Computed values

the (110) Al4Cu2Co surface (C2/m) (7.9 Å film) was studied in HSE06 (remark: doubtful: it includes the strain energy of another functional's geometry), where its surface energy equals 1.14 J/m².

Pb3SnSe4 (Cm) was studied in HSE06 (remark: doubtful: it includes the strain energy of another functional's geometry), where its energy of mixing from SnSe and PbSe in the Pnma structure equals 1.213 meV/atom.

Within r²SCAN, Al3NiNb2 (R-3m) is found to have a volume of 14.8 Å³ per atom.

Within HSE06, the (101) Al5Co4Ta surface (P4/mmm) (8.3 Å film) is found to have a calculated band gap of 0.00 eV.

Within PBEsol, copper at the germanium position in Fe13Ge3 (Pm-3m) (1 in 6) is found to have a substitution energy of 1.35 eV.

Within HSE06, AlIr2Pt3 (Cmmm) is found to have a volume of 14.5 Å³ per atom.

Within r²SCAN+D4, AgBa2SbO6 (I4/m) is found to have a formation energy of -1.95 eV per atom.

the (11-20) CuCoLa2O6 surface (R-3) (5.5 Å film) was studied in PBEsol, where its surface energy equals 0.90 J/m².

the (001) FeHfGe surface (P4/nmm) (12.4 Å film) was studied in PBEsol, where its density of states within about 0.2 eV of the Fermi level equals 0.421 states/eV per atom.

Within optPBE-vdW, InAl3P3Sb (R3m) is found to have a calculated band gap of 0.64 eV.

AgPdPt2Sc4 (R-3m) was studied in PBEsol, where its density of states within about 0.4 eV of the Fermi level equals 0.710 states/eV per atom.

Al9Rh5Cu (R3) was studied in PBEsol, where its formation energy equals -0.75 eV per atom.